Simulation summary

When interstitial H in zinc-blende ZnSe (F-43m) (charge +1) is calculated with r²SCAN (remark: rough, as an atom is too loosely held to be harmonic), the H self-force constant along the softest principal axis is 0.4 eV/Å², the middle eigenvalue of the on-site force-constant matrix of H is 0.4 eV/Å² and the on-site force constant of H along the stiffest direction is 19.4 eV/Å².
We ran r²SCAN on H on Sb's site in AlSb (F-43m) (neutral, H relaxed off the site, like an interstitial beside a vacancy) (remark: rough, as an atom is too loosely held to be harmonic) and found that its H self-force constant along the softest principal axis is 0.8 eV/Å², its middle eigenvalue of the on-site force-constant matrix of H is 0.8 eV/Å² and its on-site force constant of H along the stiffest direction is 11.5 eV/Å².